Calculated properties

## one Ni atom on free-standing nanoporous graphene with a pore made by removing one carbon hexagon, its 6 rim atoms replaced by N, where it lands
r2SCAN+rVV10 results
remark: the spin state depends on the k-mesh
m_Hirshfeld(Ni): 1.06 μ_B
total magnetisation: 1.2 μ_B